Calculated properties

Crystal  Symmetry  Case  Functional  DOS within ~0.2 eV of E_F [states/eV per atom]
ZrCoNiSn  F-43m  (110) surface, 8.8 Å film  GGA-PBEsol  0.786
LaZrNbN3 (lanthanum zirconium niobium nitride)  P2_1/m, No. 11  (010) facet, 9.9 Å thick layer  r²SCAN  0.398